First-principles data

compound	symmetry	functional	E_f [eV per atom]
TlSr2CaCu2O7	P4/mmm, no. 123	r2SCAN	-1.9
Zr5Ru4Ag	P4/mmm, no. 123	r2SCAN	-0.6